Calculated properties

## wurtzite GaN, platinum interstitial, charge +3, spin 1/2, about C1 symmetry, nucleus: Ga with 4 N at 1.82 to 2.08 Å and 1 Pt at 2.40 Å, 2.4 Å from the atom with the most spin
DD-PBE0 on HSE06 geometries results
remark: this charge is never the stable one
e²qQ/h for ⁶⁹Ga: -60.1 MHz
∫(ρ↑ − ρ↓) dV over the atom's Voronoi cell: -0.004 electrons